Calculations on ZnAl2P2I2 in R3m (at p = 3 GPa) with DFT (LDA) yield a DOS near EF (about ±0.4 eV) of 0.311 states/eV per atom.
With LDA (VWN), we obtain for Nb3Pt2Al7 in Fmmm a DOS near EF (about ±0.4 eV) of 0.703 states/eV per atom.
Calculations on Pb3HfNb2O9 in Cmmm ((001) in-plane biaxial strain of -3%, no out-of-plane cell relaxation) with WC yield a DOS near EF (about ±0.4 eV) of 0.289 states/eV per atom, an E_strain of 39.02 meV atom⁻¹ and an average in-plane stress (σxx + σyy)/2 (tensile > 0) of -16.85 GPa.
With DFT-r2SCAN, we obtain for NaLiSn4O6 in P-3m1 a DOS near EF (about ±0.4 eV) of 0.232 states/eV per atom.
With DFT-PBE, we obtain for TaTiN2 in P-6 a DOS near EF (about ±0.4 eV) of 0.369 states/eV per atom.
Calculations on Pt2Ge3 in Pnma (uniaxial strain ε = +2.4% along [001]) with DFT-r2SCAN yield a DOS near EF (about ±0.4 eV) of 0.252 states/eV per atom, an E_strain of 5.440 meV atom⁻¹ and an applied uniaxial stress (σ > 0 for tension) of 4.164 GPa.
With DFT-r2SCAN, we obtain for Sb2O in Cmce (at p = 6 GPa) a DOS near EF (about ±0.4 eV) of 0.140 states/eV per atom.
Calculations on SnSi9C2 in Cm (uniaxial strain ε = -3% along [010]) with DFT-PBEsol yield a DOS near EF (about ±0.4 eV) of 0.165 states/eV per atom and an applied uniaxial stress (σ > 0 for tension) of -3.694 GPa.
Calculations on W3MoTe8 in Pm (uniaxial strain ε = -2% along [100]) with PBE+D3(BJ) yield a DOS near EF (about ±0.4 eV) of 0.286 states/eV per atom, an E_strain of 4.546 meV atom⁻¹ and an applied uniaxial stress (σ > 0 for tension) of -2.797 GPa.
Calculations on Sr3TiRu2O9 in Cmmm (+2.25% uniaxial strain along [100]) with DFT-PBE yield a DOS near EF (about ±0.4 eV) of 0.362 states/eV per atom, a spin polarization P close to the Fermi level of -19.17 %, a maximum local spin moment of 1.185 Bohr magnetons, an E_strain of 4.157 meV atom⁻¹ and an applied uniaxial stress (σ > 0 for tension) of 4.704 GPa.
Calculations on HfZr2N3 in C2/m (C2/m order) with DFT (LDA) yield a DOS near EF (about ±0.4 eV) of 0.314 states/eV per atom.
With DFT-PBE, we obtain for WFe2Al in I4/mmm a DOS near EF (about ±0.4 eV) of 0.555 states/eV per atom, a maximum local spin moment of 1.066 Bohr magnetons, a shear modulus (VRH average) of 115.6 GPa, a VRH-averaged elastic modulus E of 295.0 GPa, a maximum zone-centre phonon frequency ω_max of the modelled cell of 357.1 1/cm and a ν (Hill average) of 0.276.